Computed values

According to SevenNet-0 (machine-learned potential), ordered Ga0.5Al0.5As0.5Sb0.5 (P3m1) (constrained to the GaAlPSb lattice) (remark: without LO-TO splitting) has a maximum zone-center phonon frequency (no LO-TO splitting) of 302 cm^-1.